Calculated properties

## Mn2AlNbS6 in R3
LAK results
remark: doubtful: it includes the strain energy of another functional's geometry
formation energy from the elements: -0.99 eV atom⁻¹

## monoclinic NaMgBO3 in No. 15, -1% uniaxial strain along [100]
DFT (PBEsol) results
effective mass of electrons: 0.46 m_0

## IrPdSi2 in Pmn21
DFT (r2SCAN) results
D(E) averaged from about 0.2 eV below to about 0.2 eV above EF: 0.167 states/eV per atom

## cubic BaCaFeNbO6 in No. 216, on the lattice of SrCaFeNbO6
DFT (PBE) results
remark: doubtful
D(E) averaged from about 0.2 eV below to about 0.2 eV above EF: 0.178 states/eV per atom
spin polarization around the Fermi energy: 7.53 %
max. atomic spin moment ms: 3.712 Bohr magnetons